First-principles data

1. VCuAl in P4/nmm: DFT (r2SCAN) density of states N(E) averaged over approximately E<sub>F</sub> ± 0.2 eV 0.498 states/eV per atom
2. Sr<sub>2</sub>CaSnTe<sub>4</sub> in P2/m, Pb<sub>Sn</sub>, 1-in-4 replacement: hybrid DFT (HSE06) energy of substitution -0.5 eV
3. MgPt5Ag2 in C2/m, neutral Mg vacancy, 32-atom cell, from the pure elements: DFT (PBEsol) defect formation energy 3.2 eV
4. Pd<sub>3</sub>AgTe (010) in P2<sub>1</sub>/m, 7.1-Å-thick slab: DFT (r2SCAN) WF 4.8 eV
5. Ba8Cu3Au3Zn2 in Fmm2: TM density of states N(E) averaged over approximately E<sub>F</sub> ± 0.4 eV 0.792 states/eV per atom
6. CoNi<sub>2</sub>Cu<sub>5</sub> in R3m: DFT (PBEsol) magnetization M 0.3 Bohr magnetons per atom
7. Ti2Pt2Pd in P4/mbm: DFT (LDA) density of states N(E) averaged over approximately E<sub>F</sub> ± 0.2 eV 0.729 states/eV per atom
8. ordered ZnS<sub>0.2</sub>Te<sub>0.8</sub> (100) in Imm2, 6.3-Å-thick slab: hybrid DFT (HSE06) computed min. direct gap 2.733 eV